formula  case  method  remark  result
Si–N bond-breaking reaction between H2PO4⁻ and a cluster mimicking silicon nitride (Si(NH2)F2-NHSiH3) under aqueous conditions  3 additional explicit water molecules, 1 M etchant, associative mechanism  ωB97M-V/SMD//B3LYP-D4  this method missed its lab check  Gibbs free energy change for forming the third intermediate (adduct) from the isolated reactants at 25 °C -15.6 kJ/mol; ΔG(TS4) vs. separated reactants (2 H transfers, 25 °C) -15.1 kJ/mol; ΔG for forming the fourth intermediate, an adduct, from the isolated reactants at 25 °C -58.7 kJ/mol; Gibbs energy change from the separated reactants to the fifth transition state (Si–N bond rupture) at 25 °C -28.9 kJ/mol; Gibbs free energy of the product complex relative to the separated reactants at 25 °C -56.1 kJ/mol
Si–O scission in SiF3–OAl(OH)3⁻ by HF in aqueous solution (cluster model for Al-bearing silicate)  3 additional explicit water molecules, 1 M etchant, associative mechanism  r2SCAN-D4/SMD//B3LYP-D4  this method missed its lab check; includes the metal's uptake of water; the metal may hold too few waters; forms with a further bridge, which can be much lower, were left out  Gibbs free energy change for forming the third intermediate (adduct) from the isolated reactants at 25 °C -16.1 kJ/mol; ΔG for forming the fourth intermediate, an adduct, from the isolated reactants at 25 °C -9.5 kJ/mol; Gibbs energy change from the separated reactants to the fifth transition state (Si–O bond rupture) at 25 °C 15.2 kJ/mol; Gibbs free energy of the product complex relative to the separated reactants at 25 °C -4.1 kJ/mol
silicon nitride wet-etch step in which H2O cleaves the Si-N bond of the model cluster Si(NHSiH3)(NH2)2-NHSiH3 in aqueous solution  microsolvated by 3 additional waters, in pure water, associative channel  ωB97M-V/SMD//B3LYP-D4  this method missed its lab check  Gibbs free energy change for forming the third intermediate (adduct) from the isolated reactants at 25 °C 44.6 kJ/mol
aqueous Mo-O scission with H2O2 as the etching species (no O-O cleavage, MoO2(OH)-OMoO2OH cluster for MoO3)  with 3 extra explicit water molecules and 1 M etchant, route where the new group first attaches to the metal  ωB97M-V/SMD//B3LYP-D4  this method missed its lab check; includes the metal's uptake of water; the metal may hold too few waters; forms with a further bridge, which can be much lower, were left out  ΔG of INT3 vs. separated reactants (bond intact, new ligand other than H2O on the metal, 25 °C) 0.0 kJ/mol; G(TS4) − G(separated reactants) for Mo-O cleavage at 25 °C 36.3 kJ/mol; Gibbs free energy of the product complex relative to the separated reactants at 25 °C 4.0 kJ/mol